N diffusion via Si²⁺-Si²⁺-CH2 at a SiO2/Si(110) interface strained by +4.4% (CH2 substituted for O, model A, entry 69: d(Si-Si) = 2.34 Å, ∠Si-O-Si = 151°)
functional: PET-MAD (a learned potential)
reaction energy of the hop: 3.06 eV
migration energy: 3.11 eV

C migration along O–Si⁴⁺–O at the Si(001)/SiO2 interface (model A, site 31, Si–O–Si angles 161° and 148°)
functional: HSE06 (CP2K, on a learned potential's structure)
reaction energy of the hop: -1.02 eV
migration energy: 1.69 eV

Pb diffusion hop along (NH)_O–Si⁴⁺–O in Si(001)/SiO2 interface model A (around site 28, ∠Si–O–Si = 148° and 148°)
functional: PET-MAD (a learned potential)
reaction energy of the hop: -0.908 eV
migration energy: 0.114 eV

As hopping along Si²⁺-O-Ge(for Si²⁺) at a Si(001)/SiO2 interface, model B (across 7: Si-O-Si 137°)
functional: PET-MAD (a learned potential)
reaction energy of the hop: -0.915 eV
migration energy: 0 eV

N hopping along Si¹⁺-B(for O)-As(for Si³⁺) at a Si(001)/SiO2 interface, model B (across 31: Si-O-Si 167°) at +8.5% strain
functional: PET-MAD (a learned potential)
reaction energy of the hop: -0.193 eV
migration energy: 1.95 eV

S migration along Si⁴⁺-O-Si⁴⁺ in amorphous SiO2 (model A, across site 28, Si-O-Si angle 140°)
functional: PET-MAD (a learned potential)
reaction energy of the hop: 0.136 eV
migration energy: 0.69 eV

O diffusion step Si(2+)–Si(3+)–O at the interface of SiO2 with (001)-oriented silicon (structural model B, entry 15, r(Si–Si) = 2.32 Å, θ(Si–O–Si) = 138°)
functional: r2SCAN (VASP, on a learned potential's structure)
reaction energy of the hop: 6.95 eV
migration energy: 7.39 eV

Ge hopping along Si²⁺-O-Si⁴⁺ at a rough Si(001)/SiO2 interface (across 15: Si-O-Si 142°) at -6.0% strain
functional: PET-MAD (a learned potential)
reaction energy of the hop: 0.537 eV
migration energy: 1.07 eV

O hopping along C(for Si²⁺)-CH2(for O)-Si⁴⁺ at a Si(001)/SiO2 interface, model B (across 30: Si-O-Si 160°)
functional: PET-MAD (a learned potential)
reaction energy of the hop: -1.61 eV
migration energy: 1.73 eV

Ga hopping along Si⁰-Si³⁺-O at a Si(110)/SiO2 interface, model A (entry 34: Si-Si 2.42 Å, Si-O-Si 143°) at +2.0% strain
functional: PET-MAD (a learned potential)
reaction energy of the hop: 0.967 eV
migration energy: 0.967 eV

Ga hopping along S(for O)-Sc(for Si⁴⁺)-O at a Si(110)/SiO2 interface, model C (around 1: Si-O-Si 123° and 144°)
functional: PET-MAD (a learned potential)
reaction energy of the hop: -0.347 eV
migration energy: 0.691 eV

P migrating along the Si³⁺–O–Si³⁺ bridge at the Si(001)/SiO2 interface (model B, site 6, ∠Si–O–Si = 137°)
functional: HSE06 (CP2K, on a learned potential's structure)
reaction energy of the hop: 0.0266 eV
migration energy: 0.211 eV

O–Si⁴⁺–S_O jump of N around site 2 (∠Si–O–Si = 117° and 120°) in model A of the Si(111)/SiO2 interface
functional: HSE06 hybrid DFT
reaction energy of the hop: -1.42 eV
migration energy: 2.40 eV

Be hopping along Si⁰-Si²⁺-O at a Si(001)/SiO2 interface, model A (entry 30: Si-Si 2.39 Å, Si-O-Si 141°)
functional: PET-MAD (a learned potential)
reaction energy of the hop: -0.611 eV
migration energy: 0.363 eV

B jump along Si(0)–Si(II)–O at a rough interface between Si(001) and SiO2 (case 55, Si–Si distance 2.44 Å, Si–O–Si angle 160°)
functional: HSE06 (VASP, on relaxed structures, arrangements: 3, test path: True)
reaction energy of the hop: 0.389 eV
migration energy: 0.57 eV

N migration along O–Si⁴⁺–O at the Si(001)/SiO2 interface (model A, site 21, Si–O–Si angles 144° and 139°)
functional: PET-MAD (a learned potential)
reaction energy of the hop: 0.440 eV
migration energy: 1.02 eV

B migration along Si⁰–Ge–O (Ge on the Si³⁺ site) at the Si(110)/SiO2 interface (model A, entry 1, Si–Si = 2.33 Å, ∠Si–O–Si = 125°)
functional: HSE06 (CP2K, on relaxed structures)
reaction energy of the hop: -1.07 eV
migration energy: 1.54 eV

C migration along the NH–Ge–NH path (each NH replacing O, Ge replacing Si⁴⁺) at the Si(001)/SiO2 interface under -3.0% strain (model A, around site 4, Si–O–Si angles of 126° and 162°)
functional: HSE06 hybrid DFT
reaction energy of the hop: 1.65 eV
migration energy: 3.64 eV

Al migration along the Si⁰–Si³⁺–O path at the Si(001)/SiO2 interface (model A, entry 5, Si–Si = 2.33 Å, Si–O–Si = 131°)
functional: PET-MAD (a learned potential)
reaction energy of the hop: -1.19 eV
migration energy: 0.0115 eV

Be hopping along O-Ge(for Si⁴⁺)-O at a Si(110)/SiO2 interface, model B (around 8: Si-O-Si 129° and 139°) at +1.5% strain
functional: PET-MAD (a learned potential)
reaction energy of the hop: 0.177 eV
migration energy: 1.03 eV

Al hopping along O-Si⁴⁺-NH(for O) in amorphous SiO2, model A (around 79: Si-O-Si 137° and 138°) at -1.5% strain
functional: r2SCAN (VASP, on a learned potential's structure)
reaction energy of the hop: 0.378 eV
migration energy: 1.33 eV

B hopping along Si²⁺-N(for O)-Si⁴⁺ at a Si(001)/SiO2 interface, model B (across 28: Si-O-Si 158°)
functional: PET-MAD (a learned potential)
reaction energy of the hop: 0.085 eV
migration energy: 1.57 eV

O hop in model F, entry 52 (thick Si(001)/SiO2 interface, path Si(0)-Si(+2)-SiH2 with SiH2 replacing O, r(Si-Si) = 2.33 Å, θ(Si-O-Si) = 155°) at ε = +1.3%
functional: PET-MAD (a learned potential)
reaction energy of the hop: -0.309 eV
migration energy: 2.09 eV

oxygen diffusion step around site 23 (Si–O–Si = 151° and 169°) of (001)Si/SiO2 interface model B, following NH–Si(IV)–CH2 with NH and CH2 on O sites
functional: PET-MAD (a learned potential)
reaction energy of the hop: -2.20 eV
migration energy: 1.41 eV